Calculated properties

Cu₄Sb₄SeS₃Te₄ (space group Pm) by r2SCAN+D3(BJ) (remark: doubtful: it includes the strain energy of another functional's geometry) → excess enthalpy over a mechanical mixture of R3̄m CuSbSeTe and R3̄m CuSbSTe 0.337 meV/atom